Calculated properties

Compound  Space group  Case  Functional  Remark  net spin magnetization integrated over the cell [μ_B]  Largest on-site spin moment [μ_B]
CsK2ScP2O8  P-3m1  H_i×, simulation box of 28 atoms  LDA  doubtful  0.000  0.000